Computed values

Ba3AsN (P63/mmc), holes | HSE06 + SOC | highest power factor over relaxation time (with a coefficient of at least 100 microvolt per K, 300 K): 2.5 ×10¹⁰ W/(m K² s) | highest power factor over relaxation time (with a coefficient of at least 100 microvolt per K, 600 K): 11 ×10¹⁰ W/(m K² s)